1. germanium, vacancy neighboring a substitutional carbon dopant (V_Ge–C_Ge), at the measured lattice, charge -1, spin 1/2, about Cs symmetry, nucleus: Ge with 4 Ge at 2.44 to 2.46 Å, 5.8 Å from the atom with the most spin, mean of 2 alike: HSE06 (remark: sensitive to the k-mesh) site spin magnetisation (Voronoi-cell integration) 0.016 electrons, s-orbital spin population in the atom's PAW sphere 0.001 electrons, site-projected net spin of p character (PAW sphere) 0.009 electrons
2. the reaction CH3CH(CH3)CH(CH3)CH3* → CH3CH(CH3)C(CH3)CH3* + H* on Al/Ru-terminated RuAl(110): RPBE//rev-vdW-DF2 transition-state level on the energy profile, with the gas-phase reactant as zero 1.51 eV
3. a Si vacancy near the interface of HfO2 on Si(001), 1.6 Å into the Si from interface 2, the lower (001) face of Si against HfO2, at a site bonded to 4 Si: TASK (remark: one site in one model; a metastable level in HSE06; a nearby site is lower; a lower state of another sort isn't counted; the defect moves or rebonds away from this site; includes a wider rearrangement of the stack; not converged with the cell's size; the same calculation in HSE06 missed its lab check) defect level (+1/0) above EV of silicon 0.92 eV
4. NiF2 (bulk) (space group P42/mnm), etch reaction NiF2(s) + 2 pyridine(g) → NiF2(py)2(g) (py = pyridine): HSE06-D3(BJ)//r²SCAN+rVV10 (remark: only r2SCAN+rVV10 has a lab check's verdict; a structure isn't fully relaxed; another spin state is close in energy) ΔE_rxn per atom removed (overall reaction) 0.73 eV
5. monoclinic gallium sesquioxide, zinc replacing gallium neighboring titanium replacing gallium (Zn_Ga–Ti_Ga), global-minimum configuration found for each charge state: HSE06 (remark: the supercell may bias an open shell's anisotropy; not checked against measurements) lowest eigenvalue of the elastic dipole tensor in charge state -1, with the Fermi level at the VBM (positive for lattice expansion) 6.3 eV, elastic dipole tensor, middle principal component, q = -1, EF at VBM, positive if the defect expands the lattice 7.6 eV, maximum eigenvalue of the elastic dipole tensor Pij for q = -1 and EF = E_VBM (positive = expansive) 8.3 eV
6. tetragonal (P42/nmc) Hf0.5Zr0.5O2 with Gd on 6.25% of the cation sites, Si on 3.12% of the cation sites and compensating vacancies on 1.56% of the O sites, stress-free, one quasi-random Zr15Hf14Gd2SiO63 cell: LDA (remark: the same calculation in r2SCAN+rVV10 missed its lab check) average clamped static dielectric constant 32.3, minimum principal static dielectric constant (clamped, constant strain) 22.3, intermediate principal static κ at fixed strain 37.0, ε_max^S (static, largest principal value) 37.6
7. amorphous InGaZnO_x (In/Ga/Zn molar ratio 10/1/1), O atom (bonded to 3 In; 2.36 Å from the defect) at interstitial H (charge -1; as a hydroxyl; nearest metals In at 2.7 Å, In at 2.8 Å, Zn at 2.9 Å, In at 3.2 Å and In at 3.3 Å): LAK on r²SCAN geometries (remark: such values missed their lab check; a learned potential made the glass; it may ionize in a larger cell; metals trap two of the electrons, and in HSE06 such forms are almost never as stable as charge +1) ¹⁷O C_Q 3.78 MHz
8. o-hafnium(IV) oxide (space group Pca21, #29), lutetium replacing hafnium (Lu_Hf), charge +1, spin 1, about C1 symmetry, nucleus: Hf with 7 O at 2.05 to 2.21 Å, 2.16 Å from the atom with the most spin: PBEsol on HSE06 geometries (remark: a lower, rearranged state exists; the electron may be partly the host's own) site spin magnetisation (Voronoi-cell integration) -0.011 electrons
9. c-boron nitride, titanium replacing boron (Ti_B), charge 0, spin 1/2, about D2d symmetry, nucleus: N with 4 B at 1.54 to 1.57 Å, 3.99 Å from the atom with the most spin, mean of 8 alike: r²SCAN on HSE06 geometries CQ(¹⁴N) -0.43 MHz, site spin magnetisation (Voronoi-cell integration) 0.002 electrons
10. bixbyite diindium trioxide, gallium replacing indium neighboring gallium replacing indium (Ga_In–Ga_In), charge +1, spin 1/2, on the In site with 6 O at a mean 2.18 Å and the In site with 6 O at a mean 2.19 Å, about C1 symmetry, nucleus: O with 4 In at 2.13 to 2.27 Å, 2.65 Å from the atom with the most spin: PBEsol on HSE06 geometries isotropic part of the ¹⁷O hyperfine tensor -6.42 MHz, anisotropic part b of the ¹⁷O hyperfine interaction (A∥ = a_iso + 2b) -21.6 MHz, ¹⁷O quadrupolar coupling constant CQ -1.51 MHz, site spin magnetisation (Voronoi-cell integration) 0.134 electrons
11. amorphous InGaZnO4 slab bearing 6.9 OH per square nanometer of surface, band of the Ga-O stretch of O bonded to Ga and Si (mixed with the symmetric Si-O stretch of O bonded to Ga and Si; the lower in wavenumber of 2 such; one mode per cell) at the reacting site after the step O-H* + O-SiMe2(NMe2)* → (O)2SiMe2* + HNMe2 (earlier: SiMe2(NMe2)2 binds at O-H and loses NMe2 as HNMe2), simulation cell of 1.2 nm²: rev-vdW-DF2 (remark: such values missed their lab check in r2SCAN+rVV10; one small patch, and a learned potential made the glass; the product may have lower forms) wave number (harmonic) 502 cm⁻¹
12. elemental ruthenium (space group P63/mmc, #194), periodically ordered alloy containing 1 Pb_Ru per 16 Ru lattice sites, electrically neutral P-6m2 cell of Ru15Pb, tensile test along [0001], fully relaxed apart from the imposed strain: r²SCAN (remark: run without spin, though a magnetic state lies lower at the highest stress) ε_trans (⊥ load, ⊥ [2-1-10]) at ε_axial = +1% -0.3 %, ε_trans (⊥ load, ⊥ [2-1-10]) at ε_axial = +2.5% -0.6 %, ε_trans (⊥ load, ⊥ [2-1-10]) at ε_axial = +5% -1.1 %, ε_trans (⊥ load, ⊥ [2-1-10]) at ε_axial = +7.5% -1.5 %, ε_trans (⊥ load, ⊥ [2-1-10]) at ε_axial = +8.8% -1.8 %, ε_trans (⊥ load, ⊥ [2-1-10]) at ε_axial = +10% -2.0 %
13. an O vacancy with added H near the interface of orthorhombic Hf0.5Zr0.5O2(100) on amorphous SiO2, 5.7 Å into the amorphous SiO2 from interface 1: TASK (remark: one site in one model; one charge is only metastable; the passivant doesn't stay bonded at the defect; its depth differs with its charge; the same calculation in HSE06 missed its lab check) ε(+2/+1) − E_VBM (orthorhombic Hf0.5Zr0.5O2) -0.07 eV
14. α-Al2O3(0001) hydroxylated to 15.3 bridging OH/nm², reaction O-H* + (O)2Si(OEt)2* → (O)3Si(OEt)* + EtOH (later ligand exchange; following O-H* + Si(OEt)4 → O-Si(OEt)3* + EtOH and then O-H* + O-Si(OEt)3* → (O)2Si(OEt)2* + EtOH; the grafted Si is bonded to two O of the surface), simulation cell of area 1.37 nm²: transition-state theory on rev-vdW-DF2//r²SCAN+rVV10 (remark: r2SCAN+rVV10 missed its lab check on barriers) log₁₀[k(100 °C)/s⁻¹] for the barrier-crossing step -0.5, log₁₀[k(200 °C)/s⁻¹] for the barrier-crossing step 2.4, log₁₀[k(300 °C)/s⁻¹] for the barrier-crossing step 4.3, log₁₀[k(400 °C)/s⁻¹] for the barrier-crossing step 5.6
15. vanadium aluminium carbide (space group P63/mmc, #194), boron trapped by the aluminum vacancy, B neighbouring 6 V and 6 Al, vacancy creation included, B from B2H6 precursor giving off H2, Al removed to its elemental phase: r²SCAN (remark: not checked against measurements) solution energy E_sol excluding zero-point energy 2.36 eV, heat of solution with zero-point correction 1.95 eV
16. thermal ALD of Mo on Mo(111) from MoO2(acac)2, then H2, doses: 10 Pa for 2 s then 100 Pa for 10 s, with 5 s purges, acac: acetylacetonate: a mean-field microkinetic model on rev-vdW-DF2 (worse than guessing on published processes) (remark: this model missed its lab check; the precursor already loosens a ligand as it lands; the model has no sink for the precursor's carbon, so any that stays limits growth; no growth of Mo, with solid C favoured; that may be false, as this functional puts deposition too far uphill) net per-cycle Mo growth at 100 °C 0.00 atoms/nm², net per-cycle Mo growth at 200 °C 0.00 atoms/nm²